| Compound | Symmetry | Case | Functional | Result |
|---|---|---|---|---|
| zirconium platinum germanide Zr2PtGe | P2_1/m | (010) surface plane, 5.9 Å thick film | r2SCAN | E_vac − EF 3.6 eV |
| HfTaNbC3 | P4mm | Ti substituting for Ta (site 2 of 2), 1 in 8 | PET-OMat-S (machine-learned potential) | substitutional energy -0.6 eV |